crystal	space group	system	experiment	method	calculated band-gap energy [eV]
Sr2Pt6Si	C2/m	-	-	r2SCAN	0.0
CrMgF₅	C2/c	lattice fixed to that of MnCrF₅	-	vdW-DF-C09	1.1
HgIn₄Te₃	Pmmm	-	-	PBEsol	0.0
C₂H₆Hg₂O₆Se₂	C2/c	P = 6 GPa	-	HSE06+D3	3.2
Zr₅S₂Se₄Te₄	P3m1	-	-	HSE06+D3(BJ)	0.0
Mo₃W₂Nb₃	Immm	ε_biax = +1% in the (001) plane	-	PBEsol	0.0
BiCu₂Ba₂Sb	P4̄m2	-	-	HSE06	0.3
NbHf₂CrN₄	C2/m	-	-	r2SCAN	0.0
BeCu2PbSe4	C2	-	-	PBEsol	0.0
Na2BrI	Imma	-	-	HSEsol	4.5
C₉H₅N	P1̄	P = 1 GPa	-	HSE06+D3(BJ)	3.8
Mn₃HgSe₃Te	P3m1	FM spin arrangement	-	HSE06	1.0
WLiNaO₄	I4̄	-	-	HSE06	6.6
aluminum orthoarsenate	C222₁	-3% biaxial (001) strain at constant perpendicular cell length	-	HSE06	6.2
CdCoC4N4Se4	I-4	-	-	GW (G0W0@r2SCAN)	3.6
In₃Ag₅	C2/m	-	-	HSE06	0.0
C₁₀H₁₂O₈	P1̄	P = 2 GPa	-	rVV10	2.8
ordered Hg₀.₆Zn₀.₄Se	R3m	-	-	HSE06	0.4
InTi₂N	P6₃/mmc	ε_biax = +3% in the (0001) plane	unstrained InTi2N (Cr2AlC type, P63/mmc): band gap = 0 eV (a metal, no gap)	MS-PBEl	0.0
rock-salt HgSe	Fm-3m	started as I4/mmm	HgSe (F-43m): band gap = 0.0 eV (zero-gap material)	HSE12	0.0
In₃NiMn₂	P4/mmm	ε_biax = +3% in the (110) plane	-	MS-B86bl	0.0
TiPbSe₃	Amm2	-	-	HSE06	1.0
Pt4NiAl2Si3	Amm2	-	-	HSE06	0.0
C₅Cl₃MnO₅Sn	P2₁/c	ε_biax = +1% in the (001) plane	-	HSE06	4.7